First-principles data

V substituting for Ni in amorphous Ni$_{50}$Zr$_{50}$, mean over sites
functional: RPBE on r²SCAN geometries
remark: not checked against measurements; a learned potential made the glass; only 1 site gave a value; sites were chosen for an easy hop of the host's atom
impurity–vacancy binding energy with a neighboring V_Ni (positive values mean attraction): -0.20 eV
ΔE‡ for the hop into a neighboring Ni vacancy: 0.44 eV

Al [No. 225], randomly placed Pt atoms on Al sites, 12.0 per 100 lattice sites
functional: GGA-PBEsol
volumetric mass density: 5.03 g/cm3
ΔV/V$_{0}$ vs. the defect-free crystal with equal site count (uncertainty ≥ 0.5 percentage points): -3.9 %

amorphous Ga2O3, Ga atom (bonded to 4 O; 2.96 Å from the defect) at interstitial H (charge -1; as H on metal; nearest metals Ga at 1.6 Å, Ga at 1.9 Å, Ga at 2.9 Å, Ga at 3.0 Å and Ga at 3.4 Å)
functional: r²SCAN
remark: not checked against measurements; a learned potential made the glass; usually not the lowest form at this charge; includes a lasting rearrangement of the glass; without the cell's charged background, about 0.2 eV higher per unit of positive charge; with the core hole its sign may differ
ΔE$_{B}$(Ga 1s, initial state) with respect to the pristine-film Ga average: -0.06 eV
initial-state Ga 1s core-level shift (CLS) from the same atom's binding energy in the pristine structure: -0.23 eV

ZnSe, As$_{\mathrm{Zn}}$, charge +1, no free-carrier scattering, 1e20 defects/cm³
functional: PBEsol (partly with r²SCAN force constants) + T-matrix and Boltzmann transport
remark: the same calculation in r2SCAN missed its lab check on dopants that give free carriers; the defect's scattering is probably a little low; from a small supercell, whose images affect the defect strongly
mean phonon-defect scattering rate τ⁻¹ at a frequency of 0.5 THz: 0.36 ns⁻¹
mean phonon-defect scattering rate τ⁻¹ at a frequency of 1 THz: 13 ns⁻¹
mean phonon-defect scattering rate τ⁻¹ at a frequency of 1.5 THz: 100 ns⁻¹
mean phonon-defect scattering rate τ⁻¹ at a frequency of 2 THz: 41 ns⁻¹
mean phonon-defect scattering rate τ⁻¹ at a frequency of 3 THz: 13 ns⁻¹

transition state of the gas-phase ligand exchange Ir(CH2CHCHCH2)Cp + Al(CH3)3 → Ir(CH2CHCHCH2)(CH3) + Al(CH3)2Cp, singlet path, step 2 of 2
functional: ωB97X-D3(BJ)
aluminum–carbon distance for the bond that the reaction forms: 2.16 Å
aluminum-carbon bond order from Mayer analysis for the bond that the reaction forms: 0.95

NbSi$_{2}$ [No. 180], In$_{\mathrm{Si}}$, rich limits set by the pure elements or spontaneous vacancies, ignoring other compounds
functional: RPBE on r²SCAN geometries
remark: not checked against measurements
dissolution energy of In from bulk In (Nb-rich): 1.14 eV
dissolution energy of In from bulk In (Si-rich): 1.93 eV

amorphous SiO$_{2}$ slab bearing 4.1 OH per square nanometer of surface, band of the Hf-O stretch of OH bonded to Hf (one mode per cell) at the reacting site after the step (O)2HfCl2* + H2O → (O)2HfCl(OH)* + HCl (earlier: HfCl4 binds at O-H and loses Cl as HCl, then the grafted group loses Cl as HCl to another O-H), 1.5 nm² cell
functional: r²SCAN+rVV10
remark: one small patch, and a learned potential made the glass; the product may have lower forms
mean bond length ⟨r⟩ of the stretching bonds: 1.901 Å
longitudinal Cartesian force constant between the bonded atoms: 27.5 eV/Å²

Ti [No. 194], Cl trapped at a vacancy, vacancies in equilibrium, under 1 bar each of HCl and H2, if no compound forms
functional: RPBE on rescaled r²SCAN geometries
remark: not checked against measurements
log₁₀ c$_{eq}$ (dissolved Cl atoms per host atom, T = 100 °C): -29.1
log₁₀ c$_{eq}$ (dissolved Cl atoms per host atom, T = 400 °C): -18.0
log₁₀ c$_{eq}$ (dissolved Cl atoms per host atom, T = 800 °C): -12.8

NiSi [No. 62], free-standing 1.11 nm thick (001) film, 16 atomic layers, both faces Si-terminated and cut 0.59 Å above the next Ni layer, with 5.9 N atoms/nm² adsorbed in an ordered layer on the top face, 300 K, current along [100]
functional: PBEsol on rescaled r²SCAN geometries
remark: not checked against measurements
ballistic conductance per unit width: 6.53 G₀/nm
ballistic conductance normalised to cross-sectional area: 0.455 ×10¹⁵ S/m²
ballistic conductance per unit area relative to bulk: 0.696
bulk-normalized conductivity (CRTA, same τ as bulk): 0.396
ballistic conductance ratio G/G$_{clean}$ (same crystallographic direction): 1.02

MoSi$_{2}$ [No. 139], O hopping between interstitial positions, at the highest saddle for diffusion within the (001) plane, O next to 2 Si and 1 Mo
functional: r²SCAN
energy ħω of the lower of the two O modes transverse to the diffusion path (frozen lattice): 62 meV
higher vibrational energy ħω of O perpendicular to the migration path (host atoms fixed): 79 meV

reaction AlH2(N(CH3)3)* → AlH(N(CH3)3)* + H* on Al-terminated D023-ZrAl3(110)
functional: harmonic transition-state theory on optB88-vdW//rev-vdW-DF2
remark: the same calculation in rev-vdW-DF2 missed its lab check on barriers
lg(k$_{fwd}$/s⁻¹) at 200 °C: 9.9
lg(k$_{fwd}$/s⁻¹) at 300 °C: 10.5
lg(k$_{fwd}$/s⁻¹) at 400 °C: 11.0
300 °C reverse rate constant per site at unit coverages, log10(k/s⁻¹): 11.6

GaN, K$_{\mathrm{Ga}}$, charge 0, spin 1, about Cs symmetry, nucleus: N with 4 Ga at 1.93 to 1.96 Å, 2.83 Å from the atom with the most spin, mean of 2 alike
functional: HSE
net p-electron spin within the atom's projector augmented-wave sphere: 0.034 electrons

gaseous MnCp(CO)(CNMe), name: carbonyl(cyclopentadienyl)(methyl isocyanide)manganese
functional: PBE0-D3(BJ)//ωB97X-D3(BJ)
remark: the singlet is spin-contaminated, so the true gap may differ much; a ground state's spin is unsure
E$_{el}$(S = 0) − E$_{el}$(S = 1): 0.38 eV

gas-phase ion-pair formation e⁻ + Cu(nacnac)(C2H4) → Cu(C2H4)⁻ (as loosely held pieces) + nacnac⁺ (rearranged) + e⁻, nacnac: N,N'-dimethyl-2,4-pentanediiminato
functional: ωB97M-V//ωB97X-D3(BJ)
remark: not checked against measurements
thermodynamic threshold (T = 0 K): 7.99 eV

AlN(10$\bar{1}$0) with coadsorbed NH$_{2}$ and H, one on each first-layer Al and N atom, respectively, surface N atom (bonded to 2 H and Al, and to Zr of the adsorbate; 0.1 Å above the adsorbate-free surface's top heavy atom; one of 2 alike) beside intact adsorbed ZrCl4, coverage 1.08 per nm²
functional: r²SCAN+rVV10
bond length d(N-H): 1.02 Å
bond length d(N-Al): 1.88 Å
d(N–Zr_ads): 2.37 Å

Ni-for-Rh substitution at the Σ5 (310)[001] symmetric tilt grain boundary in RhAl of CsCl type, one solute atom per 0.84 nm²
functional: r²SCAN
remark: not checked against measurements
ΔE$_{seg}$ for the lowest-energy segregation site, bulk RhAl substitutional reference (negative = attractive): -0.62 eV